Simulation summary

| crystal | symmetry | method | computed band gap [eV] |
|---|---|---|---|
| Ti2MnS6 | C2/m | DFT-HSE06 | 0.69 |
| MnAgF6 | P-1 | DFT-HSE06 | 2.36 |